Computed values

crystal & space group & method & result \\
\hline
ThRhSi3 & I4mm & r2SCAN meta-GGA & density 7.92 g/cm³; energy above competing phases -11 meV/atom; cohesive energy 5.90 eV/atom; states at Fermi level 0.31 per eV per atom \\
Al3Co & No. 62 & r2SCAN meta-GGA & density 4.14 g/cm³; energy above competing phases 16 meV/atom; cohesive energy 4.23 eV/atom; states at Fermi level 0.24 per eV per atom \\
Pb2Rh2K & No. 139 & GGA-PBE & density 8.03 g/cm³; cohesive energy 3.69 eV/atom; states at Fermi level 0.49 per eV per atom \\
sodium hexachlorostannate & No. 146 & r2SCAN meta-GGA & density 2.60 g/cm³; energy above competing phases -36 meV/atom; cohesive energy 3.06 eV/atom \\
SnGe2S6 & No. 68 & vdW-DF3-opt2 & density 3.62 g/cm³; energy above competing phases 44 meV/atom \\
Y2CaCF4 & No. 164 & r2SCAN meta-GGA & density 4.43 g/cm³; energy above competing phases 194 meV/atom; cohesive energy 5.77 eV/atom \\
AgCdSb2O7 & Imma & r2SCAN meta-GGA & density 7.05 g/cm³; energy above competing phases 25 meV/atom; cohesive energy 3.90 eV/atom \\
La2PCl2 & R-3m & vdW-DF3-opt2 & density 4.44 g/cm³; states at Fermi level 0.344 per eV per atom \\